Simulation summary

DFT-r2SCAN predicts that interstitial H near SiO2 on the (0001) and (000-1) faces of 4H-SiC (2.0 Å into the amorphous SiO2 from interface 2, the C face, (000-1), of 4H-SiC against SiO2, bonded to 1 O at charge +1, bonded to 1 C at charge -1) (remark: one site in one model; a metastable level in HSE06; the H stays a proton, with its electrons on the stack's own atoms; the same calculation in HSE06 missed its lab check) has a (+1/0) charge transition level above the VBM of 4H-SiC of 0.86 eV.
DFT-r2SCAN predicts that an extra hydrogen atom in an interstitial position near the Al2O3/SiC(0001) boundary (4H polytype) (2.5 Å into the 4H-SiC from interface 1, the Si face, (0001), of 4H-SiC against Al2O3, bonded to 1 C + 1 Si at charge +1, bonded to 3 Si at charge -1) (remark: one site in one model; a metastable level in HSE06; its depth differs with its charge; the same calculation in HSE06 missed its lab check) has a (+1/0) charge transition level above the VBM of 4H-SiC of 2.32 eV.